First-principles data

Ge on In's site near the interface of amorphous HfO2 on amorphous In2O3, 3.1 Å into the amorphous In2O3 from interface 1 by HSE (remark: one site in one model; the glass itself may hold the carrier; includes a wider rearrangement of the stack; this method missed its lab check) -> Fermi level above the amorphous In2O3 VBM at which charge states +3 and +1 have equal formation energy 1.43 eV